RbTlPaBr6 (P-31c); r2SCAN+rVV10; ab-plane effective electron mass: 14 m_0; electron m* (∥ c): 19 m_0
LiTlSr2Br6 (R3); r2SCAN+rVV10; ab-plane effective electron mass: 0.77 m_0; electron m* (∥ c): 1.8 m_0
Cs2LiAgF6 (P-3m1); DFT-r2SCAN; ab-plane effective electron mass: 31 m_0
C6H5BF2O2 (P21/c); r2SCAN+rVV10; electron effective mass along [010]: 1.6 m_0; electron effective mass me* at 2° from a: 5.4 m_0; effective electron mass at 2° to the ab-plane normal: 40 m_0
MgCuP (Pnma); DFT-r2SCAN; electron effective mass along a: 0.27 m_0; electron effective mass along [010]: 0.40 m_0; electron m* (∥ c): 0.41 m_0
C14H16N10O8S2 (P-1); r2SCAN+rVV10; electron effective mass along a direction 7° from [101]: 2.4 m_0; electron effective mass along a direction 20° from [10−1]: 7.4 m_0; effective electron mass at 6° to the b* axis: 9.3 m_0
LaAlH6 (R-3m); DFT-r2SCAN; ab-plane effective electron mass: 0.34 m_0; electron m* (∥ c): 0.99 m_0
RbTiPo2 (C2/c); r2SCAN+rVV10; electron m* (∥ c): 0.53 m_0